Computed values

Ba-doped polar orthorhombic Hf0.5Zr0.5O2 (Pca2₁) with Ba on 3.12% of cation sites and charge-compensating vacancies on 1.56% of O sites, (001) film, +1% biaxial strain, Zr16Hf15BaO63 SQS cell, homogeneous polarization switching with polar and spacer layers interchanged
functional: r2SCAN+rVV10
remark: not checked against measurements
barrier height for polarization switching: 39.2 meV per formula unit
ΔE between final and initial polarization states, E_final − E_initial, with dopants kept on their original sites: 23.0 meV per formula unit
P_sp (half the switching charge along c): 45.6 μC cm⁻²

Sc-doped polar orthorhombic HfO2 (Pca2₁) with Sc on 6.25% of cation sites and charge-compensating vacancies on 1.56% of O sites, (111) film, -1% biaxial strain, Hf30Sc2O63 SQS cell, homogeneous polarization switching with polar and spacer layers interchanged
functional: DFT (r2SCAN)
remark: not checked against measurements
barrier height for polarization switching: 70.7 meV per formula unit
ΔE between final and initial polarization states, E_final − E_initial, with dopants kept on their original sites: 14.0 meV per formula unit
P_sp (half the switching charge along c): 51.4 μC cm⁻²